First-principles data

* Ir-In-Al compound Ir₃InAl₂ (P4/mmm, no. 123), (110) face, thickness t = 8.4 Å: GGA-PBEsol D(E) averaged from about 0.2 eV below to about 0.2 eV above EF 0.580 states/eV per atom
* Y-Ru-In compound Y₃Ru₂In (P4/mmm, no. 123), (101) face, thickness t = 9.8 Å: EV93 work function 3.12 eV